Simulation summary

BiN3S4Cl4 (P-1) | r²SCAN+rVV10 | Bi 6s orbital occupancy per atom: 2.0 | occupied Bi 6s band center relative to the valence band maximum: -8.66 eV | Bi 6p orbital occupancy per atom: 1.5 | occupied Bi 6p band center relative to the valence band maximum: -2.90 eV | N 2p orbital occupancy per atom: 3.7 | occupied N 2p band center relative to the valence band maximum: -3.96 eV